Calculated properties

reaction SeHCl⁺(g) → SeCl⁺(g) + H(g)
functional: ωB97M-V//ωB97X-D3(BJ)
remark: not checked against measurements
dissociation energy D_0: 2.86 eV

atomic Co adlayer on Al/Co-terminated CoAl(110), simulation cell of 0.91 nm² in the surface plane
functional: RPBE//rev-vdW-DF2
remark: not checked against measurements; at best metastable in rev-vdW-DF2; lies above a mixture of thinner and denser layers in rev-vdW-DF2; may include the slab's own magnetism
E_f per adsorbate at 18.6 nm⁻² (average, referenced to bulk Co): 0.30 eV

wurtzite AlN with 25% B on the cation sublattice, the B atoms occupying only every other basal plane, variable-cell relaxation to zero stress, Al₃₆B₁₂N₄₈ supercell, single-domain state
functional: DFT (LDA)
remark: not checked against measurements
elastic constant C11: 389 GPa
elastic constant C12: 136 GPa
elastic constant C13: 127 GPa
elastic constant C33: 423 GPa
elastic constant C44: 125 GPa

the gas-phase dissociative ionization e⁻ + In(NMe3) → In⁺ + NMe3 + 2 e⁻
functional: ωB97M-V//ωB97X-D3(BJ)
remark: not checked against measurements
thermochemical threshold at 0 K: 6.10 eV

Mo in Im-3m, (110) cleavage with H occupying interstitial sites on the fracture plane, 1 H per 4 primitive in-plane unit cells (planar density 3.56 × 10¹⁴ cm⁻²), electrically neutral cell, fracture plane between layers initially 2.23 Å apart
functional: DFT-r2SCAN
remark: not checked against measurements
relaxed cleavage energy (sum over both faces): 5.26 J m⁻²

RuSi in Pm-3m, freestanding 1.77 nm (111) film, thickness 21 atomic layers, two Si-terminated surfaces, T = 300 K, I ∥ [10-1], resolved by atomic-sphere weights
functional: DFT-r2SCAN
fraction of the ballistic conductance carried by layer 7 from the top (Si): 2.2 %
fraction of the ballistic conductance carried by layer 8 from the top (Ru): 6.7 %
fraction of the ballistic conductance carried by layer 9 from the top (Si): 2.0 %
fraction of the ballistic conductance carried by layer 10 from the top (Ru): 7.3 %
fraction of the ballistic conductance carried by layer 11 from the top (Si): 2.0 %

Si on S's site in free-standing monolayer 1T-HfS2
functional: DFT-HSE06
remark: depends on the cell's size; one charge is never the lowest in HSE06 (negative U); such values missed their lab check
ε(0/+1) − Ev: 1.49 eV
Ec − ε(0/+1): 0.70 eV
defect level ε(+1/0) with respect to the vacuum level: -5.57 eV

Al atom inserted into amorphous MgSiO₃, q = +3, cell-to-cell mean
functional: DFT-r2SCAN
remark: a learned potential made the glass
atoms-in-molecules charge of Al at the migration TS: 2.59 e
transition-state total magnetic moment for migration: 0 μ_B
nearest-neighbor distance of Al at the transition state of migration: 1.76 Å
strain energy of the glass at the transition state of migration: 8.57 eV

Pt in Fm-3m, free-standing [100] NW (diameter 1.25 nm), periodic cell containing 32 atoms
functional: RPBE on rescaled PBEsol geometries
electronic density of states at the Fermi energy, N(EF): 2.61 states/(eV atom)

gas-phase formation of Al(CH₃)ClI and Al(CH₃)I₂ from Al(CH₃)₂Cl and AlI₃ via ligand exchange
functional: PBE0-D3(BJ)//ωB97X-D3(BJ)
remark: not checked against measurements
enthalpy of reaction at 298 K: -12.0 kJ/mol

amorphous InGaZnO₄ (a-InGaZnO₄), In atom (bonded to 5 O and 1 H; to 6 O without the defect; 2.18 Å from the defect) at an O vacancy holding one H (charge +1; as H on metal; the missing O was bonded to 3 In and 1 Ga; nearest metals In at 2.1 Å, In at 2.2 Å, Ga at 2.3 Å, In at 2.3 Å and Ga at 3.3 Å)
functional: DFT-r2SCAN
remark: such values missed their lab check, which had only other elements; a learned potential made the glass
¹¹⁵In C_Q: -115 MHz
asymmetry parameter η of the electric field gradient tensor: 0.50

HCO + O⁺ + 2e⁻ channel in the electron ionization of gas-phase O₂CH, parent molecule: the neutral radical of the formato ligand
functional: B2GP-PLYP-D3(BJ)//ωB97X-D3(BJ)
remark: not checked against measurements
thermochemical threshold at 0 K: 17.69 eV

Cu6 cluster adsorbed on clean InP(110), without surface reaction
functional: rev-vdW-DF2
remark: the same calculation in r2SCAN+rVV10 missed its lab check; may include a change of the surface itself; an atom lies within the surface; rests on an intact structure that is metastable against reacting with the surface; the flat form isn't level
energy of the heaped or upright form less the flat-lying form: -0.14 eV

N on O's site in amorphous In-Zn oxide (In:Zn = 1:3), at an O site originally bonded to In at 2.08 Å, In at 2.11 Å, Zn at 2.15 Å, In at 2.35 Å, Fermi level at the conduction band minimum, against ½N2 and ½O2
functional: DFT-HSE06
remark: a learned potential made the glass; not checked against measurements, and a related check on crystals missed; a single hole may be bound too weakly; one site in one model
defect formation energy, q = 0: 4.36 eV

bare (-111) surface of the monoclinic polymorph of HfO₂, ordered monolayer of the amine C4H11N (R-NH2 → RNH2*, R = butyl)
functional: rev-vdW-DF2
remark: this kind of calculation missed its lab check
surface coverage giving the lowest energy per molecule, out of 2.29 and 4.58: 2.29 molecules/nm²

isolated system of one neutral chromium atom and one neutral bromine atom, lowest-lying state found, measured from the free-atom dissociation limit
functional: scalar-relativistic Hartree-Fock
remark: not checked against measurements
V(r = 2 Å): -0.740 eV